First-principles data

r²SCAN gives La2ZnSn2 [C2/m] a density of states at the Fermi level with spin-orbit coupling of 0.19 per eV per atom.